Crystal, Symmetry, System, Functional, Remark, Result
cubic SrTiO3, Pm-3m, +4.5% shear strain between [001] and [110], PBEsol, doubtful: two programs disagree under PBEsol, power reflection coefficient at 589 nm 24.09 %; k (193 nm) 0.748
Y₂MnNi₄As₃, P-4m2, -, r2SCAN, -, net spin moment 0.4 Bohr magnetons per atom